Formula, Space group, Case, Method, Remark, Result
α-cristobalite SiO2(101) with 4.9 single silanols per nm², -, "reaction Sn-O-H* + HfCl4 → Sn-O-HfCl3* + HCl (next cycle's ligand exchange; following O-H* + SnCl4 → O-SnCl3* + HCl and then O-SnCl3* + H2O → O-SnCl2(OH)* + HCl and then O-SnCl2(OH)* + H2O → O-SnCl(OH)2* + HCl and then O-SnCl(OH)2* + H2O → O-Sn(OH)3* + HCl; the grafted Sn is bonded to one O and one OH of the surface), 1.63 nm² cell", transition-state theory on r²SCAN+rVV10, this method missed its lab check on barriers; a lower path may exist; the products lie above the transition state, log10 of the rate coefficient in s⁻¹ for crossing the barrier out of the adsorbed state at 100 °C 0.3; log10 of the rate coefficient in s⁻¹ for crossing the barrier out of the adsorbed state at 200 °C 3.2; log10 of the rate coefficient in s⁻¹ for crossing the barrier out of the adsorbed state at 300 °C 5.0; log10 of the rate coefficient in s⁻¹ for crossing the barrier out of the adsorbed state at 400 °C 6.3
a-InGaZnO4 at a low density of 5.53 g/cm³, -, "O vacancy (charge +1; the missing O was bonded to 2 In, 1 Ga and 1 Zn; nearest metals Zn at 1.7 Å, Ga at 1.9 Å, In at 2.3 Å, In at 2.7 Å and Zn at 3.8 Å)", LAK on r²SCAN geometries, not checked against measurements; a learned potential made the glass; this form is never the stable one in HSE06, "standard deviation of the full EPR spectrum due to In, Ga and H hyperfine splittings 11.3 mT; residual In, Ga and H hyperfine-induced ESR width without the dominant nucleus (SD of the full spectrum about its centre) 8.6 mT; spin-density participation ratio normalised to a cell of about 170 atoms 0.047"
"OH adsorbed on hydroxylated wurtzite ZnO(10-10), with 3.0 terminal OH, 3.0 bridging OH and 3.0 H2O per nm²", -, "coverage 0.75 per nm², reacted: OH2 (with H from the surface, unbound)", RPBE-D3//r²SCAN+rVV10, not checked against measurements; other products may be lower, "adsorption energy with surface reaction, referenced to the gas-phase molecule (exothermic negative) -0.91 eV"
pair of neutral He and Tc atoms in vacuum, -, "energies in the center-of-mass system, collision at zero impact parameter, lowest state found", scalar-relativistic ωB97M-V, not checked against measurements, closest-approach distance at 1000 eV 0.2653 Å; closest-approach distance at 3000 eV 0.1491 Å
"a Si dangling bond (backed by one Ge, one O and one Si) with added H near the interface of HfO2/SiO2 on Si0.5Ge0.5(001) strained to Si", -, "0.4 Å into the Si0.5Ge0.5 from interface 4, the lower (001) face of Si0.5Ge0.5 against SiO2", r2SCAN, one site in one model; a lower structure may be missing; the same calculation in HSE06 missed its lab check, binding energy (positive if bound) relative to interstitial H 6.7 Å into the Si0.5Ge0.5 (Fermi level at mid-gap of Si0.5Ge0.5) 2.65 eV; binding energy (positive if bound) relative to interstitial H 6.7 Å into the Si0.5Ge0.5 (Fermi level at the CBM of Si0.5Ge0.5) 2.33 eV
Σ73 (11 -3 4)[11-2] symmetric tilt grain boundary in bcc W, -, -, PBEsol + Landauer transport, the same calculation in r2SCAN missed its lab check, resistance–area product (RA) 1.45 fΩ m²; average electron reflection coefficient 57.6 %; Landauer conductance per unit cross-sectional area 0.3987 ×10¹⁵ S/m²
gaseous 1-isopropylcyclopentadiene (iPrCpH), -, "C atom (bonded to 2 H and 2 C), molecule in isolation", HSE06 ΔSCF on r²SCAN+rVV10 geometries, -, C 1s core-electron binding energy (CEBE) relative to vacuum after calibration to a single measured line 290.65 eV; ΔEB(C 1s) relative to C bound to 4 H in CH4(g) -0.19 eV
YAu2, I4/mmm, "(001) top surface, current along [100], single crystal with fully diffuse surfaces", r²SCAN + a Boltzmann size-effect model, not checked against measurements; its bulk resistivity comes from a calculation that missed its lab check, "ρ(295 K) of a square wire, w = h = 5 nm 40.7 μΩ cm; ρ(295 K) of a square wire, w = h = 10 nm 26.5 μΩ cm; ρ(295 K) of a square wire, w = h = 20 nm 19.2 μΩ cm"
amorphous In-Ga-Zn-O (In:Ga:Zn = 1:3:6), -, "Ga atom (neighbours O at 1.83, 1.84, 1.87 and 1.90 Å; nearest metal Zn at 2.96 Å; 2.39 Å from the defect) at interstitial H (charge 0; as H on metal; nearest metals Zn at 1.8 Å, Zn at 1.8 Å, Ga at 2.4 Å, Ga at 2.7 Å and Zn at 3.0 Å)", HSE06 on r²SCAN geometries, a learned potential made the glass; the structure isn't a minimum in HSE06; this form is never the stable one in HSE06, atomic s spin population ρs in the PAW sphere -0.002 electrons; l = 1 projected spin population in the atom's PAW augmentation sphere -0.003 electrons; on-site d spin population (PAW sphere) 0.000 electrons
amorphous oxide of In and Ga in the atomic ratio 1:1, -, "In atom (neighbours O at 2.06, 2.07, 2.12, 2.14 and 2.34 Å; nearest metal Ga at 3.19 Å; 2.56 Å from the defect) at interstitial H (charge +1; as a hydroxyl; nearest metals Ga at 2.4 Å, In at 2.6 Å, In at 2.6 Å, In at 2.9 Å and In at 3.2 Å)", LAK ΔSCF on r²SCAN geometries, "not checked against measurements; a learned potential made the glass; without the cell's charged background, about 0.2 eV higher per unit of positive charge", In 3d core-level binding energy shift relative to the In average in the defect-free film 0.77 eV
CH3CHC(O)CHCHCCH on Mo(110), -, -, r²SCAN+rVV10//rev-vdW-DF2, the same calculation in rev-vdW-DF2 missed its lab check, "formation energy referenced to gas-phase CH4, H2O and H2 4.81 eV"
Si3N4, -, "struck N lattice atom, beta-Si3N4, struck atom on no threefold rotation axis, 3 bonds to Si, box of 182 atoms at 0 K, initial kinetic energy 29.7 eV directed along [-0.5 1 -0.5 -0.02], 62° from the vector to a bonded atom, N atom 4.8 Å ahead and 0.0 Å off the recoil line, single simulation", r²SCAN molecular dynamics, -, PKA displacement at t = 2.78 fs 0.55 Å; PKA displacement at t = 3.91 fs 0.76 Å; PKA displacement at t = 5.08 fs 0.97 Å; PKA displacement at t = 8.23 fs 1.48 Å; PKA displacement at t = 11.88 fs 1.98 Å; PKA displacement at t = 17.47 fs 2.22 Å